compound	space group	case	theory	remark	electron work function [eV]	observed
VO2(101) surface	I4/m, #87	8.1 Å film	r2SCAN meta-GGA	-	5.61	VO2 (P21/c): work function 4.81 eV
Sc5SiS4(110) surface	I4/m, #87	11.6 Å film	HSE06 hybrid DFT	-	2.54	-
La6RuSn2(10-10) surface	P-62m, #189	7.3 Å film	r2SCAN meta-GGA	-	2.70	-
U2N2Te(101) surface	I4/mmm, #139	3.7 Å film	PBEsol+D3(BJ)-ATM	-	2.41	-
NbAu4Ag(110) surface	P4/mmm, #123	8.1 Å film	MS-PBEl	-	4.59	-
CaHgSn	-	(10-10) thin film, about 8 Å thick, with Au for the outermost Hg	HSE06 hybrid DFT	doubtful	4.52	-
Nb3TiC2Ge2(11-20) surface	P3m1, #156	6.3 Å film	HSE12s	-	4.03	-
TiTaCu	P4/nmm	(100) surface, 6.4 Å film	r2SCAN meta-GGA	-	3.58	-
NbCo3Al2(110) surface	P4/mmm, #123	7.8 Å film	HSE06 hybrid DFT	-	4.53	-
La3B2N4	-	(100) film, about 7 Å thick	r2SCAN meta-GGA	-	2.83	-
WN(110) surface	Pm-3m, #221	3.9 Å film	r2SCAN meta-GGA	-	3.84	WN (phase not stated): work function 5 eV (capacitor top electrode material)
TiMoCu	P4/nmm	(100) surface, 6.2 Å film	DFT (PBEsol)	-	3.87	-
YPdBC(100) surface	P4/nmm, #129	9.3 Å film	BEEF-vdW	-	3.92	-
NbCoGe	Pnma	(100) surface, 9.4 Å film	DFT-LDA	-	4.93	-
Pd8AuZn2(001) surface	C2/m, #12	17.8 Å film	HSE06 hybrid DFT	-	4.63	-
K2NaZnF6	-	(110) thin film, about 9 Å thick, with Br for the outermost F	BEEF-vdW	doubtful	6.58	-